- ordered SnTe0.25S1.75, neutral V_Sn (next to 6 S) in a sheet, cell size N_atoms = 36: HISS+SOC (remark: doubtful) electron affinity χ 5.3 eV
- Cs2Bi2O5 (P1), N_O (site 5 of 5), with 20% nitrogen: DD-r2SCANH (remark: doubtful: the moment doesn't fit the electron count, so bands are partly filled on this k-mesh) calculated widest gap in the density of states around EF 1.156 eV, calculated E_gap (HOMO-LUMO) 0.000 eV, net spin magnetic moment per cell 0.556 μ_B, highest spin magnetic moment among all atomic sites 0.318 μ_B
- W3Cr (Fm-3m), (110) face, t_film = 4.4 Å: r²SCAN avg. NN distance rNN 2.486 angstrom, extent of the slab's atomic coordinates along the surface normal 2.175 angstrom, minimum interatomic distance 2.454 angstrom
- SrHSBr (P63mc), (11-20) face, t_film = 9.3 Å: HSE calculated bandgap 4.7 eV
- Ti12NiAl3 (P4/mmm), Cd_Al (site 2 of 2), 1/6 substitution: GGA-PBEsol density of states within about 0.4 eV of the Fermi energy 1.259 states/eV per atom
- Hf2ZrIrN (Cmcm), Sn_Ir, 1/6 substitution: r2SCAN+SOC density of states within about 0.4 eV of the Fermi energy 0.502 states/eV per atom
- SrLa2S2F4 (I4/mmm), Ba_La, 1/10 substitution: HSE (remark: doubtful: it includes the strain energy of another functional's geometry) energy of substitution 3.2 eV
- Cs2CuNiAs2 (P1): HSE calculated bandgap 0.0 eV
- IrNiCuAl (F-43m): PET-OMat-S (machine-learned potential) lowest optical phonon frequency at Γ (imaginary shown as negative) 159.9 1/cm
- Nb6WIr (Amm2): r²SCAN density of states within about 0.4 eV of the Fermi energy 0.683 states/eV per atom
- Ga7AlN5As3 (P1), C_N (site 3 of 5), 1/10 substitution: r²SCAN (remark: doubtful) energy of substitution 0.9 eV
- HfTiSi2O8 (P3), neutral V_O (site 3 of 4), relative to the pure elements, supercell of 36 atoms: SevenNet-0 (machine-learned potential) formation energy E_f 5.9 eV